According to ωB97X-D3(BJ), the gas-phase ligand exchange Hf(N(CH3)2)4 + SiH2I2 → Hf(N(CH3)2)3I + SiH2IN(CH3)2 has a d(Hf-N) for the reacting bond of reactant 1 of 2.05 Å, a Mayer bond order of the reacting Hf-N bond in the first reactant of 1.04, a Hirshfeld atomic charge on hafnium in reactant 1 of 0.70 e, a d(Si–I) of the reacting bond in the second reactant of 2.41 Å, a Mayer bond order of the reacting Si-I bond in the second reactant of 1.18 and a Hirshfeld charge at the Si center of the second reactant of 0.24 e. According to r2SCAN meta-GGA, vacancy-assisted Mo migration in hexagonal tantalum diboride (No. 191) (occupying the Ta lattice site, associated with a missing Ta atom) (remark: not checked against measurements; the ideal crystal is unstable in this method; activation energies built on it missed their lab check) has an Em in the (001) plane of 5.61 eV, an upper bound on the migration barrier for three-dimensional diffusion of 8.19 eV and a maximum saddle-point energy of the dopant-moving jumps, with the lowest dopant–vacancy pair as zero of 4.79 eV. At the rev-vdW-DF2 level, the loss of one H atom from adsorbed CH3C(CH3)CH3 to the Hf/N-terminated HfN(100) surface, leaving CH3C(CH2)CH3* and H* (remark: not checked against measurements) shows a surface reaction energy ΔE, each adsorbate in its own cell of 0.32 eV. At the rev-vdW-DF2 level, the band of the antisymmetric N-C stretch of CH3 bonded to N (mixed with the rock of CH3 bonded to N; the lower in wavenumber of 2 such; 2 modes per cell) at the reacting site after the step Ti(NMe2)4 → Ti(NMe2)3* + NMe2* on Ru(0001) surface with a (2×2) overlayer of O in hcp hollows at 0.25 ML coverage (in-plane cell area of 1.0 nm²) (remark: such values missed their lab check in r2SCAN+rVV10; the product may have lower forms) shows a harmonic vibrational frequency (intensity-weighted average) of 1009 cm⁻¹. At the LAK on r2SCAN geometries level, an In atom (bonded to 5 O; to 6 O without the defect; 2.02 Å from the defect) at an O vacancy (charge +2; the missing O was bonded to 3 In; nearest metals In at 2.0 Å, In at 2.3 Å, Zn at 3.3 Å, In at 3.3 Å and In at 3.6 Å) in non-crystalline In-Zn oxide of metal composition In:Zn = 2:1 (remark: such values missed their lab check, which had only other elements; a learned potential made the glass; the structure isn't a minimum in HSE06; includes a lasting rearrangement of the glass) shows a nuclear quadrupole interaction constant C_Q(¹¹⁵In) of 332 MHz. At the HISS level, C on O's site with added H near the interface of amorphous SiO2 on β-Ga2O3(-201) (distance into β-Ga2O3 from interface 1: 3.2 Å) (remark: one site in one model; includes a wider rearrangement of the stack; an unsure charge correction; the passivant doesn't stay bonded at the defect; its depth differs with its charge; not checked against measurements) shows a binding energy of H relative to a free H atom (positive if bound), charge state +5 before and after binding of 4.90 eV and a binding energy (positive if bound) relative to a free H atom (Fermi level at mid-gap of β-Ga2O3) of 5.79 eV. According to TASK on r2SCAN+rVV10 geometries, ferroelectric t-PbZr0.5Ti0.5O3(001) (P4mm) between (001)-oriented gold plates with no voltage across them (16 cation planes thick, ending in (Zr,Ti)O2 below and PbO above, ordered alloy, fcc Au strained to fit the film, abrupt single-domain model, at the bottom electrode) (remark: the same calculation in r2SCAN+rVV10 missed its lab check; sensitive to the k-mesh; includes any change in the interface's bonding) has an electron barrier change ΔΦn upon polarization switching (away from the electrode minus toward it) of 1.45 eV. According to HSE06 hybrid DFT, Cl at the O position in baddeleyite (zirconium(IV) oxide) (O sublattice position coordinated by 3 Zr atoms, mean separation 2.09 Å, total spin magnetization 0 μB (charge state +3), 1 μB (charge state +2), metastable state of the +2 defect) (remark: it has rearranged away from the named sites; the same atoms are lower as another defect; one charge is never the lowest (negative U)) has a (+3/+2) thermodynamic transition level above the valence band edge of 0.80 eV and a (+3/+2) thermodynamic transition level below the conduction band edge of 4.49 eV. According to r2SCAN meta-GGA, hexagonal Ti2AlC (No. 194) (MAX phase, (0001)[1-100] shear, other stresses relaxed) (remark: this method missed its lab check) has an ideal shear strength (first maximum of the true stress) of 9.87 GPa and a theoretical strength as a fraction of the shear modulus (τth/μ) of 0.083. At the optB88-vdW on rev-vdW-DF2 geometries level, an ordered monolayer of the phosphonic acid C6H6F9O3P (R-PO(OH)2 → RPO3H* + ½ H2, R = 1H,1H,2H,2H-perfluorohexyl) on Ta(110) (clean surface) (3.72 molecules/nm², 2 per cell) (remark: this kind of calculation missed its lab check; such changes were mostly too negative; noisy by about 0.05 eV) shows a coating-induced work function change of -0.35 eV. According to binary-encounter-Bethe (BEB) theory on G0W0 levels//ωB97X-D3(BJ), gaseous CFI3 (name: fluorotriiodomethane) (remark: not checked against measurements) has a Maxwellian-averaged ionization rate coefficient at an electron temperature of 2 eV of 9.3e-16 m³/s, a Maxwellian-averaged ionization rate coefficient at an electron temperature of 3 eV of 6.6e-15 m³/s, a Maxwellian-averaged ionization rate coefficient at an electron temperature of 5 eV of 3.7e-14 m³/s and a Maxwellian-averaged ionization rate coefficient at an electron temperature of 10 eV of 1.6e-13 m³/s. At the r2SCAN meta-GGA level, an O atom (bonded to 2 In and 1 Ga; 2.79 Å from the defect) at an O vacancy holding two H (charge +2; as one H on metal and a hydroxyl; the missing O was bonded to 1 In, 1 Ga and 1 Zn; nearest metals Zn at 1.9 Å, Ga at 1.9 Å, In at 2.3 Å, Ga at 3.3 Å and In at 3.7 Å) in amorphous In-Ga-Zn-O (In:Ga:Zn = 3:2:1) (remark: not checked against measurements; a learned potential made the glass; without the cell's charged background, about 0.2 eV higher per unit of positive charge; with the core hole its sign may differ) shows an O 1s BE shift (initial state only) vs. mean O BE of the defect-free film of 0.05 eV and an initial-state oxygen 1s core-electron binding energy minus that of the same atom without the defect of 0.08 eV.